{"formula": "bare Cu(100) surface", "case": "ordered monolayer of the thiol C11H24S (R-SH → RS* + ½ H2, R = undecyl), 2-molecule cell, 5.26 molecules/nm²", "xc": "rev-vdW-DF2", "remark": "this kind of calculation missed its lab check; without the metal adatoms that real thiolates bind; such tilts were far too large", "mean tilt angle θ of the tails relative to the surface normal [deg]": 23}
{"formula": "gaseous RuO(NH2NH)F3", "xc": "PBE0-D3(BJ)//ωB97X-D3(BJ)", "ΔEST (triplet minus singlet) [kJ/mol]": 26.6}
{"formula": "reaction Mo((CH3)3CN)2(N(CH3)2)(NH2)* → Mo((CH3)3CN)2(NH2)* + N(CH3)2* on Mo/N-terminated β-Mo2N(001)", "xc": "harmonic transition-state theory on RPBE//rev-vdW-DF2", "remark": "the program warned about an electronic state", "log10 of the forward rate constant in s⁻¹ at 200 °C": 2.7, "log10 of the forward rate constant in s⁻¹ at 300 °C": 4.6, "log10 of the forward rate constant in s⁻¹ at 400 °C": 5.9, "log10(k_rev/s⁻¹) at 300 °C, per site at unit coverages": 6.8}
{"formula": "an antiparallel bilayer of GaSe-type AlS on H-MoTe2 in AbA CbbC stacking", "case": "sites lettered from the bottom, anions in capitals, strained to a common lattice", "xc": "HSE06-D3(BJ) on r²SCAN+rVV10 geometries", "remark": "not checked against measurements", "potential step (top vacuum minus bottom vacuum) [mV]": 84.3}